Calculated properties

* alpha-cristobalite SiO2 (101) surface carrying 4.9 × 10¹⁴ single silanols/cm², band of the O-H stretch of weakly hydrogen-bonded OH bonded to Si (the highest in wavenumber of 3 such; 2 modes per cell) at the reacting site after the step Hf-O-H* + ZrCl4 → Hf-O-ZrCl3* + HCl (earlier: HfCl4 binds at O-H and loses Cl as HCl, then H2O replaces the grafted group's Cl with OH, releasing HCl (three times)), cell covering 1.6 square nanometres: r2SCAN+rVV10 (remark: such values missed their lab check in r2SCAN+rVV10; the product may have lower forms) harmonic band position averaged over modes with intensities as weights 3763 cm-1, harmonic band position after H → D exchange 2741 cm-1
* Ru(0001) (clean), band of the symmetric N-C stretch of CH3 bonded to N (4 modes per cell) at the reacting site after the step Hf(NMe2)4 → Hf(NMe2)3* + NMe2*, cell covering 1.0 square nanometres: PBEsol (remark: such values missed their lab check in r2SCAN+rVV10; the product may have lower forms) harmonic band position averaged over modes with intensities as weights 954 cm-1
* bare Mo(110), loss peak (mostly the umbrella of CH3 bonded to N) in the infrared difference spectrum (after less before, reacting groups only, field normal to the surface, 20 cm-1 line width) of the step NMe2* → NMe* + CH3* (earlier: NMe2 is adsorbed alone), 1.1 nm² cell: r2SCAN+rVV10 (remark: such values missed their lab check in r2SCAN+rVV10; the product may have lower forms) harmonic vibrational frequency 1449 cm-1
* (110)-oriented silicon with hydrogen surface termination outside the reaction site, band of the Ge-Si stretch of SiH3 bonded to Ge (one mode per cell) at the reacting site before the step SiH3* → SiH* + H2(g) (at two bonded surface atoms (Ge-SiH3 and Ge-H)), cell covering 1.3 square nanometres: rev-vdW-DF2 harmonic vibrational frequency 328 cm-1